Computed values

crystal	symmetry	system	method	remark	result
m-zirconium oxide	-	pair made of a vacant Zr site and a Si dopant on a Zr site	HSE06 hybrid DFT	Si_Zr–v_Zr(-4) may not be converged; v_Zr can rearrange into a lower defect	binding energy (positive if they attract) (Fermi level at mid-gap) 2.13 eV
ordered Hf0.5Zr0.5O2	#7	pair made of an Y dopant on a Hf site and a W dopant on a Hf site, alloy with ordered site occupancy	r2SCAN meta-GGA	some electrons of W_Hf–Y_Hf(-4) may be the host's own; some electrons of W_Hf(-3) may be the host's own	binding energy (positive if they attract) (W_Hf(-3) + Y_Hf(-1) → W_Hf–Y_Hf(-4)) -0.20 eV
alpha-aluminium oxide	-	pair made of a vacant Al site and a Ca dopant on an Al site	PBE0	Ca_Al–v_Al(0) can rearrange into a lower defect; Ca_Al–v_Al can rearrange into a lower defect; the host may rearrange around v_Al(+1); v_Al can rearrange into a lower defect	binding energy (positive if they attract) (Ca_Al(-1) + v_Al(+1) → Ca_Al–v_Al(0)) 1.53 eV
monoclinic hafnium dioxide	-	pair made of Li at an interstitial site and a Ti dopant on a Hf site	r2SCAN meta-GGA	-	binding energy (positive if they attract) (Ti_Hf(0) + Li_i(+1) → Ti_Hf–Li_i(+1)) 0.37 eV; binding energy (positive if they attract) (Ti_Hf(-1) + Li_i(+1) → Ti_Hf–Li_i(0)) 0.76 eV; binding energy (positive if they attract) (Ti_Hf(-2) + Li_i(+1) → Ti_Hf–Li_i(-1)) 1.15 eV
C	Fd-3m	As on C's site next to B on C's site	HSE06 hybrid DFT	-	binding energy (positive if they attract) (Fermi level at the valence band's top) 0.97 eV; binding energy (positive if they attract) (Fermi level at mid-gap) 0.97 eV; binding energy (positive if they attract) (Fermi level at the conduction band's bottom) 0.76 eV; binding energy (positive if they attract) (between neutral defects) 6.06 eV
rhombohedral perovskite lanthanum aluminum oxide	-	pair made of a vacant La site and a Hf dopant on an Al site	HSE06 hybrid DFT	the host may rearrange around Hf_Al–v_La(0)	binding energy (positive if they attract) (Hf_Al(+1) + v_La(-1) → Hf_Al–v_La(0)) 0.68 eV
3C-SiC	F-43m	Al on Si's site next to B on C's site	r2SCAN meta-GGA	-	binding energy (positive if they attract) (Al_Si(-1) + B_C(0) → Al_Si–B_C(-1)) 0.23 eV; binding energy (positive if they attract) (Al_Si(-1) + B_C(-1) → Al_Si–B_C(-2)) -1.04 eV
rutile stannic oxide	-	pair made of a vacant O site and a Ga dopant on a Sn site	r2SCAN meta-GGA	-	binding energy (positive if they attract) (Ga_Sn(-1) + v_O(+2) → Ga_Sn–v_O(+1)) 1.48 eV
low quartz (silicon dioxide)	-	pair made of a F dopant on an O site and a C dopant on an O site	HSE06 hybrid DFT	C_O–F_O(+1) has rearranged away from the named sites	binding energy (positive if they attract) (C_O(0) + F_O(+1) → C_O–F_O(+1)) 0.58 eV
β-gallia	#12	pair made of a Ti dopant on a Ga site and a C dopant on an O site	HSE06 hybrid DFT	-	binding energy (positive if they attract) (Fermi level at mid-gap) -0.84 eV; binding energy (positive if they attract) (Fermi level at the conduction band's bottom) 0.51 eV; binding energy (positive if they attract) (between neutral defects) 0.20 eV
c-indium sesquioxide	-	pair made of a Si dopant on an In site and a Mg dopant on an In site	HSE06 hybrid DFT	-	binding energy (positive if they attract) (Mg_In(0) + Si_In(+1) → Mg_In–Si_In(+1)) 0.67 eV; binding energy (positive if they attract) (Mg_In(-1) + Si_In(+1) → Mg_In–Si_In(0)) 0.45 eV
wurtzite gallium(III) nitride	#186	pair made of a Ga self-interstitial and a Sc dopant on a Ga site	HSE06 hybrid DFT	Sc_Ga–Ga_i(+3) has rearranged away from the named sites	binding energy (positive if they attract) (Sc_Ga(0) + Ga_i(+3) → Sc_Ga–Ga_i(+3)) 1.38 eV
cubic boron nitride	-	pair made of H at an interstitial site and a Si dopant on a B site	HSE06 hybrid DFT	-	binding energy (positive if they attract) (Fermi level at the valence band's top) -0.68 eV; binding energy (positive if they attract) (Fermi level at mid-gap) 0.16 eV; binding energy (positive if they attract) (Fermi level at the conduction band's bottom) 2.13 eV; binding energy (positive if they attract) (between neutral defects) 4.05 eV
fluorite calcium difluoride	-	pair made of a vacant Ca site and an Y dopant on a Ca site	HSE06 hybrid DFT	the host may rearrange around Y_Ca(-1)	binding energy (positive if they attract) (Fermi level at the conduction band's bottom) -0.24 eV
MgO	Fm-3m	Ti on Mg's site next to a vacancy of O	HSE06 hybrid DFT	Ti_Mg–v_O(+4) may not be converged	binding energy (positive if they attract) (Fermi level at the valence band's top) -1.92 eV
indium gallium zinc oxide (InGaZnO4)	#10	pair made of a Sn dopant on an In site and Ga on the Zn site, alloy with ordered site occupancy	HSE06 hybrid DFT	-	binding energy (positive if they attract) (Ga_Zn(+1) + Sn_In(+1) → Ga_Zn–Sn_In(+2)) -0.33 eV
anatase titania	#141	pair made of a vacant O site and a vacant O site	r2SCAN meta-GGA	-	binding energy (positive if they attract) (v_O(+2) + v_O(+2) → v_O–v_O(+4)) -0.14 eV
diamond cubic elemental silicon	-	pair made of N at an interstitial site and a substitutional Ge dopant	HSE06 hybrid DFT	-	binding energy (positive if they attract) (Fermi level at the valence band's top) 0.10 eV; binding energy (positive if they attract) (Fermi level at mid-gap) 0.09 eV; binding energy (positive if they attract) (Fermi level at the conduction band's bottom) 0.02 eV; binding energy (positive if they attract) (between neutral defects) 0.09 eV
hafnon (hafnium orthosilicate)	-	pair made of a vacant Si site and a vacant O site	HSE06 hybrid DFT	v_O–v_Si can rearrange into a lower defect; v_Si(-4) may not be converged; v_Si can rearrange into a lower defect	binding energy (positive if they attract) (Fermi level at mid-gap) 5.33 eV
rutile germanium oxide	-	pair made of H at an interstitial site and a vacant O site	HSE06 hybrid DFT	-	binding energy (positive if they attract) (Fermi level at the valence band's top) -0.50 eV
wurtzite beryllia	#186	pair made of H at an interstitial site and a F dopant on an O site	PBE0	some electrons of F_O–H_i(-4) may be the host's own; F_O–H_i(-4) may not be converged; some electrons of F_O(-3) may be the host's own	binding energy (positive if they attract) (F_O(-3) + H_i(-1) → F_O–H_i(-4)) -0.13 eV
diamond-cubic germanium	-	pair made of the vacancy and a substitutional C dopant	HSE06 hybrid DFT	-	binding energy (positive if they attract) (C_Ge(0) + v_Ge(0) → C_Ge–v_Ge(0)) 0.16 eV; binding energy (positive if they attract) (C_Ge(0) + v_Ge(-1) → C_Ge–v_Ge(-1)) 0.14 eV; binding energy (positive if they attract) (C_Ge(0) + v_Ge(-2) → C_Ge–v_Ge(-2)) 0.07 eV; binding energy (positive if they attract) (C_Ge(0) + v_Ge(-3) → C_Ge–v_Ge(-3)) 0.04 eV
wurtzite aluminium nitride	#186	pair made of H at an interstitial site and a Zn dopant on an Al site	r2SCAN meta-GGA	-	binding energy (positive if they attract) (Zn_Al(0) + H_i(+1) → Zn_Al–H_i(+1)) 0.64 eV; binding energy (positive if they attract) (Zn_Al(-1) + H_i(+1) → Zn_Al–H_i(0)) 1.34 eV; binding energy (positive if they attract) (Zn_Al(-1) + H_i(-1) → Zn_Al–H_i(-2)) -0.39 eV
zincite (zinc(II) oxide)	-	pair made of an In dopant on a Zn site and a Cu dopant on a Zn site	PBE0	-	binding energy (positive if they attract) (Cu_Zn(0) + In_Zn(+1) → Cu_Zn–In_Zn(+1)) 0.09 eV